Simulation summary

We ran GGA-PBE on γ-CuTi-type AgZr (remark: doubtful: it includes the strain energy of another functional's geometry) and found that its formation energy from the elements is -0.11 eV/atom.